Simulation summary

We ran r²SCAN on Gd5O4(SeO3)2Cl3 in C2/m and found that its Vzz(Se) is -36.6 ×10²¹ V/m² and its EFG asymmetry parameter η at the Se site is 0.10.
We ran r²SCAN on HfMn6Al6 in Imm2 and found that its Vzz(Hf) is 6.76 ×10²¹ V/m², its EFG asymmetry parameter η at the Hf site is 0.08, its abs(CQ) for Hf is 551 MHz and its highest NQR transition frequency for Hf is 118 MHz.
We ran r²SCAN on Ta5Zn in P4/mmm and found that its shortest Ta–Zn bond length is 2.78 Å and its smallest tantalum–tantalum separation d_min is 2.83 Å.
We ran r²SCAN on cubic lead scandium tantalum oxide and found that its me* (DOS) is 0.64 m_0, its electron effective density of states (Nc) at 300 K is 1.3e+19 per cm³, its energy separation between the two lowest conduction bands is 0.76 eV, its hole eff. mass is 0.64 m_0, its density-of-states mass md* for holes is 1.4 m_0 and its Nv at 300 K is 4.3e+19 per cm³.
We ran r²SCAN on SrMgZn3 in P42/mmc and found that its plasma energy is 6.28 eV, its Fermi velocity vF (rms) is 7.91 ×10⁵ m/s, its figure of merit ρ0λ is 10.4 ×10⁻¹⁶ Ω m², its plasma frequency along the direction where it is lowest is 5.16 eV, its largest principal value of ωp is 6.76 eV and its best-axis ρλ is 8.89 ×10⁻¹⁶ Ω m².
When MgMnSb2S4Br2 in C2/m is calculated with r2SCAN+rVV10, the average QTAIM charge of Mg is 1.71 e, the average QTAIM charge of Mn is 1.29 e, the average QTAIM charge of Sb is 1.31 e, the average QTAIM charge of S is -1.00 e and the average QTAIM charge of Br is -0.81 e.
We ran r²SCAN on Y5Ir4Pd in P4/mmm and found that its elastic modulus c11 is 155 GPa, its elastic modulus c12 is 118 GPa, its elastic modulus c13 is 107 GPa, its elastic modulus c33 is 183 GPa, its elastic modulus c44 is 51.5 GPa and its elastic modulus c66 is 47.3 GPa.
We ran r²SCAN on Sc6Rh5In in Immm and found that its CIE 1976 lightness is 67, its colour parameter a* is 11, its CIE b* is 8 and its chroma in the CIE L*a*b* colour space is 14.